Relaxed structures from a DFT study of a CuInP2S6-type monolayer of CuYP2Se6

They can include metastable forms, forms that only their symmetry keeps from distorting, and reference structures, such as a clean host or a free molecule. Many lattices were held, and may come from another functional.

A free-standing sheet (1 Cu, 2 P, 6 Se and 1 Y atoms), relaxed in r2SCAN+rVV10 with the lattice free:
10
Lattice="5.6306 -3.2508 0 5.6306 3.2508 0 0 0 18" pbc="T T F"
Se 5.409 -1.162 7.23
Se 1.919 -0.853 7.23
Se 3.932 2.015 7.23
P 0 0 7.793
Y 7.507 0 8.744
P 0 0 10.047
Cu 3.754 0 10.182
Se 7.388 -2.106 10.771
Se 9.391 0.949 10.771
Se 5.744 1.157 10.771

A free-standing sheet (1 Cu, 2 P, 6 Se and 1 Y atoms), relaxed in r2SCAN+rVV10:
10
Lattice="5.6306 -3.2508 0 5.6306 3.2508 0 0 0 18" pbc="T T F"
Se 5.498 -1.144 7.28
Se 1.891 -0.938 7.28
Se 3.873 2.082 7.28
P 0 0 7.878
Cu 3.754 0 9
Y 7.507 0 9
P 0 0 10.122
Se 3.873 -2.082 10.72
Se 1.891 0.938 10.72
Se 5.498 1.144 10.72

A free-standing sheet (1 Cu, 2 P, 6 Se and 1 Y atoms), relaxed in r2SCAN+rVV10:
10
Lattice="5.6306 -3.2508 0 5.6306 3.2508 0 0 0 18" pbc="T T F"
Se 5.409 -1.162 7.235
Se 1.919 -0.853 7.233
Se 3.932 2.016 7.234
P 0 0 7.797
Y 7.507 0.001 8.748
P 0 0 10.051
Cu 3.754 0 10.18
Se 7.389 -2.107 10.774
Se 9.392 0.95 10.775
Se 5.743 1.156 10.775

A free-standing sheet (1 Cu, 2 P, 6 Se and 1 Y atoms), relaxed in r2SCAN+rVV10 with the lattice free:
10
Lattice="5.5992 -3.2327 0 5.5992 3.2327 0 0 0 18" pbc="T T F"
Se 5.465 -1.131 7.271
Se 1.887 -0.935 7.271
Se 3.846 2.066 7.271
P 0 0 7.876
Cu 3.733 0 9
Y 7.466 0 9
P 0 0 10.124
Se 3.846 -2.066 10.729
Se 1.887 0.935 10.729
Se 5.465 1.131 10.729

A free-standing sheet (1 Cu, 2 P, 6 Se and 1 Y atoms), relaxed in r2SCAN+rVV10:
10
Lattice="5.6306 -3.2508 0 5.6306 3.2508 0 0 0 18" pbc="T T F"
Se 5.491 -1.193 7.209
Se 1.785 -0.992 7.221
Se 3.793 2.023 7.344
P 5.575 3.198 7.878
Cu 4.333 0 9
Y 7.423 0 9
P 5.575 -3.198 10.122
Se 3.793 -2.023 10.656
Se 1.785 0.992 10.779
Se 5.491 1.193 10.791

A free-standing sheet (1 Cu, 2 P, 6 Se and 1 Y atoms), relaxed in r2SCAN+rVV10:
10
Lattice="5.6306 -3.2508 0 5.6306 3.2508 0 0 0 18" pbc="T T F"
Se 5.59 -1.177 7.238
Se 1.92 -0.985 7.236
Se 3.914 2.056 7.308
P 0.043 -0.001 7.876
Cu 3.293 0 9
Y 7.557 0 9
P 0.043 0.001 10.124
Se 3.914 -2.056 10.692
Se 1.92 0.985 10.764
Se 5.59 1.177 10.762

A free-standing sheet (1 Cu, 2 P, 6 Se and 1 Y atoms), relaxed in r2SCAN+rVV10 while held at one point of the path of reversal:
10
Lattice="5.6306 -3.2508 0 5.6306 3.2508 0 0 0 18" pbc="T T F"
Se 5.493 -1.192 7.225
Se 1.785 -0.992 7.238
Se 3.793 2.025 7.359
P 5.575 3.198 7.894
Cu 4.336 -0.009 9.017
Y 7.423 0 9.017
P 5.575 -3.197 10.138
Se 3.793 -2.021 10.673
Se 1.784 0.993 10.796
Se 5.489 1.194 10.805

A free-standing sheet (1 Cu, 2 P, 6 Se and 1 Y atoms), relaxed in r2SCAN+rVV10 while held at one point of the path of reversal:
10
Lattice="5.6306 -3.2508 0 5.6306 3.2508 0 0 0 18" pbc="T T F"
Se 1.854 -0.904 7.229
Se 3.88 2.202 7.235
Se 5.483 -1.043 7.36
P 5.612 -3.175 7.895
Cu 3.476 -0.509 9.014
Y 7.55 0.073 9.015
P 0.072 0.022 10.139
Se 1.978 0.979 10.675
Se 3.915 -2.103 10.809
Se 5.595 1.208 10.791

A free-standing sheet (2 Cu, 4 P, 12 Se and 2 Y atoms), relaxed in r2SCAN+rVV10:
20
Lattice="5.6306 -3.2508 0 11.2612 6.5017 0 0 0 18" pbc="T T F"
Se 13.064 5.383 7.025
Se 5.782 -1.15 7.081
Se 9.526 5.434 7.053
Se 9.403 -1.004 7.309
Se 11.094 2.074 7.324
Se 7.476 2.3 7.396
Cu 3.794 -0.065 7.709
P 11.278 6.485 7.762
P 11.258 0.018 7.979
Y 13.216 3.182 8.867
Y 7.409 0.033 9.133
P 0.017 0.006 10.021
P 11.239 0.006 10.238
Cu 9.308 3.254 10.291
Se 3.885 -2.128 10.604
Se 1.88 0.892 10.676
Se 11.321 4.39 10.691
Se 5.574 1.215 10.947
Se 13.005 1.182 10.919
Se 9.391 1.002 10.975

A free-standing sheet (2 Cu, 4 P, 12 Se and 2 Y atoms), relaxed in r2SCAN+rVV10:
20
Lattice="5.6306 -3.2508 0 11.2612 6.5017 0 0 0 18" pbc="T T F"
Se 5.409 -1.162 7.23
Se 1.919 -0.853 7.23
Se 3.932 2.015 7.23
Se 11.04 2.089 7.23
Se 7.55 2.398 7.23
Se 9.563 5.266 7.23
P 0 0 7.793
P 5.631 3.251 7.793
Y 7.507 0 8.744
Y 13.138 3.251 8.744
P 0 0 10.047
P 5.631 3.251 10.047
Cu 3.754 0 10.182
Cu 9.384 3.251 10.182
Se 7.388 -2.106 10.77
Se 9.391 0.949 10.77
Se 13.018 1.145 10.77
Se 5.744 1.157 10.77
Se 15.022 4.2 10.77
Se 11.374 4.408 10.77

A free-standing sheet (1 Cu, 2 P, 6 Se and 1 Y atoms), relaxed in r2SCAN with the lattice free:
10
Lattice="5.6635 -3.2698 0 5.6635 3.2698 0 0 0 18" pbc="T T F"
Se 5.479 -1.181 7.27
Se 1.901 -0.885 7.27
Se 3.947 2.066 7.27
P 0 0 7.841
Y 7.551 0 8.805
P 0 0 10.099
Cu 3.776 0 10.291
Se 7.425 -2.129 10.825
Se 9.458 0.955 10.825
Se 5.771 1.173 10.825

A free-standing sheet (1 Cu, 2 P, 6 Se and 1 Y atoms), relaxed in r2SCAN:
10
Lattice="5.6635 -3.2698 0 5.6635 3.2698 0 0 0 18" pbc="T T F"
Se 5.536 -1.161 7.284
Se 1.89 -0.944 7.284
Se 3.901 2.105 7.284
P 0 0 7.879
Cu 3.776 0 9
Y 7.551 0 9
P 0 0 10.121
Se 3.901 -2.105 10.716
Se 1.89 0.944 10.716
Se 5.536 1.161 10.716

A free-standing sheet (1 Cu, 2 P, 6 Se and 1 Y atoms), relaxed in r2SCAN:
10
Lattice="5.6635 -3.2698 0 5.6635 3.2698 0 0 0 18" pbc="T T F"
Se 5.478 -1.181 7.227
Se 1.901 -0.884 7.225
Se 3.946 2.065 7.226
P 0 0 7.797
Y 7.551 0.001 8.761
P 0 0 10.055
Cu 3.776 0 10.247
Se 7.425 -2.129 10.78
Se 9.458 0.955 10.781
Se 5.771 1.173 10.781

A free-standing sheet (1 Cu, 2 P, 6 Se and 1 Y atoms), relaxed in r2SCAN with the lattice free:
10
Lattice="5.6281 -3.2494 0 5.6281 3.2494 0 0 0 18" pbc="T T F"
Se 5.499 -1.145 7.274
Se 1.887 -0.94 7.274
Se 3.871 2.085 7.274
P 0 0 7.877
Cu 3.752 0 9
Y 7.504 0 9
P 0 0 10.123
Se 3.871 -2.085 10.726
Se 1.887 0.94 10.726
Se 5.499 1.145 10.726

A free-standing sheet (1 Cu, 2 P, 6 Se and 1 Y atoms), relaxed in r2SCAN:
10
Lattice="5.6635 -3.2698 0 5.6635 3.2698 0 0 0 18" pbc="T T F"
Se 5.531 -1.209 7.214
Se 1.772 -1.004 7.217
Se 3.817 2.044 7.348
P 5.604 3.215 7.878
Cu 4.39 0 9
Y 7.47 0 9
P 5.604 -3.215 10.122
Se 3.817 -2.044 10.652
Se 1.772 1.004 10.783
Se 5.531 1.209 10.786

A free-standing sheet (1 Cu, 2 P, 6 Se and 1 Y atoms), relaxed in r2SCAN:
10
Lattice="5.6635 -3.2698 0 5.6635 3.2698 0 0 0 18" pbc="T T F"
Se 5.641 -1.198 7.233
Se 1.922 -0.995 7.239
Se 3.943 2.082 7.311
P 0.045 -0.002 7.876
Cu 3.278 0 9
Y 7.602 0 9
P 0.045 0.002 10.124
Se 3.943 -2.082 10.689
Se 1.922 0.995 10.761
Se 5.641 1.198 10.767

A free-standing sheet (1 Cu, 2 P, 6 Se and 1 Y atoms), relaxed in r2SCAN while held at one point of the path of reversal:
10
Lattice="5.6635 -3.2698 0 5.6635 3.2698 0 0 0 18" pbc="T T F"
Se 5.533 -1.208 7.229
Se 1.772 -1.004 7.234
Se 3.817 2.047 7.363
P 5.604 3.216 7.894
Cu 4.391 -0.01 9.017
Y 7.47 0 9.017
P 5.604 -3.215 10.137
Se 3.818 -2.042 10.668
Se 1.772 1.005 10.8
Se 5.528 1.21 10.801

A free-standing sheet (1 Cu, 2 P, 6 Se and 1 Y atoms), relaxed in r2SCAN while held at one point of the path of reversal:
10
Lattice="5.6635 -3.2698 0 5.6635 3.2698 0 0 0 18" pbc="T T F"
Se 1.85 -0.915 7.228
Se 3.908 2.235 7.235
Se 5.523 -1.058 7.365
P 5.646 -3.191 7.895
Cu 3.464 -0.532 9.015
Y 7.592 0.071 9.015
P 0.078 0.024 10.138
Se 1.987 0.985 10.666
Se 3.946 -2.124 10.802
Se 5.65 1.234 10.801

A free-standing sheet (2 Cu, 4 P, 12 Se and 2 Y atoms), relaxed in r2SCAN:
20
Lattice="5.6635 -3.2698 0 11.327 6.5396 0 0 0 18" pbc="T T F"
Se 13.112 5.44 7.039
Se 5.799 -1.147 7.112
Se 9.572 5.499 7.06
Se 9.46 -0.992 7.289
Se 11.206 2.057 7.294
Se 7.486 2.259 7.349
Cu 3.796 -0.04 7.646
P 16.985 3.271 7.781
P 5.674 3.271 7.955
Y 13.278 3.22 8.865
Y 7.477 0.03 9.135
P 5.659 -3.26 10.045
P 5.667 3.265 10.219
Cu 9.394 3.268 10.354
Se 3.877 -2.197 10.651
Se 1.842 0.923 10.706
Se 11.401 4.427 10.71
Se 5.64 1.229 10.94
Se 13.097 1.179 10.888
Se 9.482 0.996 10.961

A free-standing sheet (2 Cu, 4 P, 12 Se and 2 Y atoms), relaxed in r2SCAN:
20
Lattice="5.6635 -3.2698 0 11.327 6.5396 0 0 0 18" pbc="T T F"
Se 5.479 -1.181 7.223
Se 1.901 -0.885 7.223
Se 3.947 2.066 7.223
Se 11.143 2.089 7.223
Se 7.565 2.385 7.223
Se 9.61 5.336 7.223
P 0 0 7.794
P 5.663 3.27 7.794
Y 7.551 0 8.757
Y 13.215 3.27 8.757
P 0 0 10.051
P 5.663 3.27 10.051
Cu 3.776 0 10.243
Cu 9.439 3.27 10.243
Se 7.425 -2.129 10.777
Se 9.458 0.955 10.777
Se 13.089 1.141 10.777
Se 5.771 1.173 10.777
Se 15.121 4.225 10.777
Se 11.434 4.443 10.777

A free-standing sheet (1 Cu, 2 P, 6 Se and 1 Y atoms), relaxed in PBEsol with the lattice free:
10
Lattice="5.5661 -3.2136 0 5.5661 3.2136 0 0 0 18" pbc="T T F"
Se 5.248 -1.111 7.327
Se 1.98 -0.776 7.327
Se 3.904 1.887 7.327
P 0 0 7.855
Y 7.421 0 8.766
P 0 0 10.105
Cu 3.711 0 10.157
Se 7.321 -2.042 10.819
Se 9.24 0.934 10.819
Se 5.704 1.108 10.819

A free-standing sheet (1 Cu, 2 P, 6 Se and 1 Y atoms), relaxed in PBEsol:
10
Lattice="5.5661 -3.2136 0 5.5661 3.2136 0 0 0 18" pbc="T T F"
Se 5.408 -1.096 7.285
Se 1.913 -0.922 7.285
Se 3.811 2.018 7.285
P 0 0 7.876
Cu 3.711 0 9
Y 7.421 0 9
P 0 0 10.124
Se 3.811 -2.018 10.715
Se 1.913 0.922 10.715
Se 5.408 1.096 10.715

A free-standing sheet (1 Cu, 2 P, 6 Se and 1 Y atoms), relaxed in PBEsol:
10
Lattice="5.5661 -3.2136 0 5.5661 3.2136 0 0 0 18" pbc="T T F"
Se 5.248 -1.111 7.258
Se 1.979 -0.776 7.255
Se 3.904 1.887 7.257
P 0 0 7.785
Y 7.422 0.001 8.695
P 0 0 10.035
Cu 3.711 -0.001 10.091
Se 7.321 -2.041 10.749
Se 9.24 0.932 10.75
Se 5.705 1.108 10.75

A free-standing sheet (1 Cu, 2 P, 6 Se and 1 Y atoms), relaxed in PBEsol with the lattice free:
10
Lattice="5.5507 -3.2047 0 5.5507 3.2047 0 0 0 18" pbc="T T F"
Se 5.392 -1.089 7.28
Se 1.911 -0.921 7.28
Se 3.798 2.01 7.28
P 0 0 7.875
Cu 3.7 0 9
Y 7.401 0 9
P 0 0 10.125
Se 3.798 -2.01 10.72
Se 1.911 0.921 10.72
Se 5.392 1.089 10.72

A free-standing sheet (1 Cu, 2 P, 6 Se and 1 Y atoms), relaxed in PBEsol:
10
Lattice="5.5661 -3.2136 0 5.5661 3.2136 0 0 0 18" pbc="T T F"
Se 5.416 -1.159 7.198
Se 1.814 -0.976 7.228
Se 3.728 1.949 7.362
P 5.513 3.152 7.877
Cu 4.266 0 9
Y 7.321 0 9
P 5.513 -3.152 10.123
Se 3.728 -1.949 10.638
Se 1.814 0.976 10.772
Se 5.416 1.159 10.802

A free-standing sheet (1 Cu, 2 P, 6 Se and 1 Y atoms), relaxed in PBEsol:
10
Lattice="5.5661 -3.2136 0 5.5661 3.2136 0 0 0 18" pbc="T T F"
Se 1.93 -0.972 7.229
Se 5.491 -1.123 7.257
Se 3.852 1.986 7.314
P 0.04 0 7.875
Cu 3.286 0 9
Y 7.483 0 9
P 0.04 0 10.125
Se 3.852 -1.986 10.686
Se 5.491 1.123 10.743
Se 1.93 0.972 10.771

A free-standing sheet (1 Cu, 2 P, 6 Se and 1 Y atoms), relaxed in PBEsol while held at one point of the path of reversal:
10
Lattice="5.5661 -3.2136 0 5.5661 3.2136 0 0 0 18" pbc="T T F"
Se 5.417 -1.158 7.213
Se 1.814 -0.976 7.245
Se 3.728 1.951 7.378
P 5.512 3.153 7.893
Cu 4.269 -0.009 9.018
Y 7.321 0.001 9.017
P 5.513 -3.152 10.139
Se 3.728 -1.948 10.656
Se 1.813 0.977 10.789
Se 5.414 1.16 10.817

A free-standing sheet (1 Cu, 2 P, 6 Se and 1 Y atoms), relaxed in PBEsol while held at one point of the path of reversal:
10
Lattice="5.5661 -3.2136 0 5.5661 3.2136 0 0 0 18" pbc="T T F"
Se 1.856 -0.896 7.216
Se 3.814 2.134 7.241
Se 5.392 -0.988 7.377
P 5.541 -3.135 7.893
Cu 3.434 -0.482 9.018
Y 7.474 0.086 9.016
P 0.078 0.015 10.139
Se 2.013 0.958 10.657
Se 3.862 -2.056 10.819
Se 5.499 1.152 10.782

A free-standing sheet (2 Cu, 4 P, 12 Se and 2 Y atoms), relaxed in PBEsol:
20
Lattice="5.5661 -3.2136 0 11.1321 6.4271 0 0 0 18" pbc="T T F"
Se 15.069 2.295 6.741
Se 5.927 -1.076 6.924
Se 13.078 5.229 6.899
Se 10.852 1.975 7.352
P 0.178 0.011 7.531
Se 3.795 1.943 7.722
Se 7.612 2.459 7.79
Cu 3.925 -0.464 8.122
P 11.105 -0.004 8.222
Y 13.135 3.015 8.716
Y 7.177 0.029 9.283
P 11.142 6.402 9.778
Cu 8.769 3.167 9.878
Se 3.888 -1.821 10.21
Se 10.918 4.258 10.278
P 11.053 0.16 10.469
Se 1.85 0.746 10.648
Se 9.122 1.086 11.101
Se 12.803 1.382 11.076
Se 5.586 1.343 11.258

A free-standing sheet (2 Cu, 4 P, 12 Se and 2 Y atoms), relaxed in PBEsol:
20
Lattice="5.5661 -3.2136 0 11.1321 6.4271 0 0 0 18" pbc="T T F"
Se 5.248 -1.111 7.254
Se 1.98 -0.776 7.254
Se 3.904 1.887 7.254
Se 10.814 2.103 7.254
Se 7.546 2.438 7.254
Se 9.47 5.101 7.254
P 0 0 7.782
P 5.566 3.214 7.782
Y 7.421 0 8.693
Y 12.988 3.214 8.693
P 0 0 10.032
P 5.566 3.214 10.032
Cu 3.711 0 10.084
Cu 9.277 3.214 10.084
Se 7.321 -2.042 10.746
Se 9.24 0.934 10.746
Se 5.704 1.108 10.746
Se 12.887 1.172 10.746
Se 14.806 4.147 10.746
Se 11.27 4.322 10.746

A free-standing sheet (1 Cu, 2 P, 6 Se and 1 Y atoms), relaxed in LDA with the lattice free:
10
Lattice="5.5143 -3.1837 0 5.5143 3.1837 0 0 0 18" pbc="T T F"
Se 5.172 -1.088 7.343
Se 1.986 -0.751 7.343
Se 3.871 1.84 7.343
P 0 0 7.859
Y 7.352 0 8.741
P 0 0 10.097
Cu 3.676 0 10.187
Se 7.258 -2.006 10.802
Se 9.137 0.921 10.802
Se 5.663 1.085 10.802

A free-standing sheet (1 Cu, 2 P, 6 Se and 1 Y atoms), relaxed in LDA:
10
Lattice="5.5143 -3.1837 0 5.5143 3.1837 0 0 0 18" pbc="T T F"
Se 5.344 -1.072 7.3
Se 1.914 -0.908 7.3
Se 3.771 1.98 7.3
P 0 0 7.88
Cu 3.676 0 9
Y 7.352 0 9
P 0 0 10.12
Se 3.771 -1.98 10.7
Se 1.914 0.908 10.7
Se 5.344 1.072 10.7

A free-standing sheet (1 Cu, 2 P, 6 Se and 1 Y atoms), relaxed in LDA:
10
Lattice="5.5143 -3.1837 0 5.5143 3.1837 0 0 0 18" pbc="T T F"
Se 5.168 -1.087 7.28
Se 1.981 -0.751 7.268
Se 3.869 1.84 7.274
P 11.026 0 7.79
Y 7.352 0.003 8.671
P 0.002 -0.001 10.029
Cu 3.681 -0.002 10.122
Se 7.261 -2.006 10.728
Se 9.138 0.919 10.733
Se 5.666 1.085 10.735

A free-standing sheet (1 Cu, 2 P, 6 Se and 1 Y atoms), relaxed in LDA with the lattice free:
10
Lattice="5.4992 -3.175 0 5.4992 3.175 0 0 0 18" pbc="T T F"
Se 5.329 -1.066 7.295
Se 1.911 -0.907 7.295
Se 3.758 1.973 7.295
P 0 0 7.879
Cu 3.666 0 9
Y 7.332 0 9
P 0 0 10.121
Se 3.758 -1.973 10.705
Se 1.911 0.907 10.705
Se 5.329 1.066 10.705

A free-standing sheet (1 Cu, 2 P, 6 Se and 1 Y atoms), relaxed in LDA:
10
Lattice="5.5143 -3.1837 0 5.5143 3.1837 0 0 0 18" pbc="T T F"
Se 5.353 -1.141 7.206
Se 1.823 -0.959 7.249
Se 3.687 1.909 7.382
P 5.463 3.121 7.882
Cu 4.22 0 9
Y 7.244 0 9
P 5.463 -3.121 10.118
Se 3.687 -1.909 10.618
Se 1.823 0.959 10.751
Se 5.353 1.141 10.794

A free-standing sheet (1 Cu, 2 P, 6 Se and 1 Y atoms), relaxed in LDA:
10
Lattice="5.5143 -3.1837 0 5.5143 3.1837 0 0 0 18" pbc="T T F"
Se 1.926 -0.953 7.246
Se 5.415 -1.09 7.288
Se 3.812 1.948 7.322
P 0.036 0.003 7.88
Cu 3.288 0 9
Y 7.422 0 9
P 0.036 -0.003 10.12
Se 3.812 -1.948 10.678
Se 5.415 1.09 10.712
Se 1.926 0.953 10.754

A free-standing sheet (1 Cu, 2 P, 6 Se and 1 Y atoms), relaxed in LDA while held at one point of the path of reversal:
10
Lattice="5.5143 -3.1837 0 5.5143 3.1837 0 0 0 18" pbc="T T F"
Se 5.354 -1.14 7.222
Se 1.823 -0.958 7.266
Se 3.687 1.91 7.398
P 5.463 3.121 7.898
Cu 4.222 -0.006 9.017
Y 7.244 0.001 9.017
P 5.462 -3.12 10.135
Se 3.687 -1.909 10.636
Se 1.821 0.96 10.769
Se 5.351 1.141 10.809

A free-standing sheet (2 Cu, 4 P, 12 Se and 2 Y atoms), relaxed in LDA:
20
Lattice="5.5143 -3.1837 0 11.0287 6.3674 0 0 0 18" pbc="T T F"
Se 9.452 5.384 6.76
Se 5.907 -1.105 6.878
Se 13.009 5.116 6.914
Se 10.716 2.014 7.407
P 0.222 -0.036 7.521
Se 3.746 1.932 7.725
Se 7.557 2.5 7.858
Cu 3.943 -0.436 8.05
P 10.98 0.028 8.245
Y 13.056 2.905 8.738
Y 7.021 0.027 9.259
P 0.046 -0.028 9.756
Cu 8.681 3.196 9.952
Se 3.896 -1.761 10.142
Se 10.831 4.21 10.275
P 10.887 0.174 10.48
Se 1.897 0.74 10.593
Se 8.955 1.088 11.087
Se 12.633 1.379 11.122
Se 5.453 1.325 11.238

A free-standing sheet (2 Cu, 4 P, 12 Se and 2 Y atoms), relaxed in LDA:
20
Lattice="5.5143 -3.1837 0 11.0287 6.3674 0 0 0 18" pbc="T T F"
Se 5.172 -1.088 7.271
Se 1.986 -0.751 7.271
Se 3.871 1.84 7.271
Se 10.687 2.095 7.271
Se 7.5 2.432 7.271
Se 9.385 5.024 7.271
P 0 0 7.787
P 5.514 3.184 7.787
Y 7.352 0 8.669
Y 12.867 3.184 8.669
P 0 0 10.025
P 5.514 3.184 10.025
Cu 3.676 0 10.115
Cu 9.191 3.184 10.115
Se 7.258 -2.006 10.729
Se 9.137 0.921 10.729
Se 5.663 1.085 10.729
Se 12.772 1.178 10.729
Se 14.651 4.105 10.729
Se 11.177 4.268 10.729

A free-standing sheet (2 Cu, 4 P, 12 Se and 2 Y atoms), loosely relaxed in r2SCAN+rVV10:
20
Lattice="11.2612 -6.5017 0 5.6306 3.2508 0 0 0 18" pbc="T T F"
Se 9.531 -0.893 7.02
Se 5.817 -1.07 7.095
Se 13.103 -1.114 7.189
Se 1.705 -0.79 7.174
Se 10.887 -4.362 7.447
Se 3.767 1.965 7.532
P 5.696 -3.191 7.745
P 16.764 -3.236 8
Cu 4.631 0.028 8.93
Y 7.682 0.179 8.876
Cu 8.989 -3.961 9.068
Y 12.959 -3.275 9.109
P 5.745 -3.096 9.991
P 16.871 -3.241 10.247
Se 7.737 -2.239 10.461
Se 4.026 -1.823 10.543
Se 11.161 -1.835 10.817
Se 5.745 1.136 10.803
Se 14.97 -2.29 10.896
Se 12.959 -5.406 10.972

A free-standing sheet (2 Cu, 4 P, 12 Se and 2 Y atoms), loosely relaxed in r2SCAN+rVV10:
20
Lattice="5.6306 -3.2508 0 11.2612 6.5017 0 0 0 18" pbc="T T F"
Se 15.213 2.343 6.839
Se 1.903 -1.086 6.943
Se 5.907 -1.074 7.031
Se 11.086 1.93 7.269
P 0.113 0.053 7.595
Se 3.913 1.979 7.641
Se 7.675 2.388 7.68
P 5.666 3.214 8.152
Cu 3.885 -0.461 8.252
Y 13.208 3.181 8.731
Y 7.446 0.007 9.261
Cu 8.956 3.115 9.742
P 16.876 3.244 9.842
Se 3.894 -1.931 10.313
P 11.284 0.105 10.398
Se 11.053 4.36 10.354
Se 1.792 0.796 10.724
Se 13.041 1.309 10.962
Se 9.402 1.086 11.051
Se 5.717 1.324 11.154
